First-principles data

Crystal	Symmetry	Functional	Result
AgSnVO5	No. 15	r²SCAN	nearest neighbours (V–O) 1.71 Å; nearest neighbours (Sn–O) 1.98 Å; nearest neighbours (Ag–O) 2.26 Å
Y4Mn7Ge6	Im-3m	r²SCAN	nearest neighbours (Mn–Ge) 2.66 Å; nearest neighbours (Y–Mn) 3.02 Å
U2W3Si4	No. 14	r²SCAN	nearest neighbours (Si–Si) 2.53 Å; nearest neighbours (W–Si) 2.53 Å; nearest neighbours (U–Si) 2.81 Å
KTl2RuBr8	No. 10	r2SCAN+rVV10	nearest neighbours (Ru–Br) 2.47 Å; nearest neighbours (Tl–Br) 2.93 Å; nearest neighbours (K–Br) 3.24 Å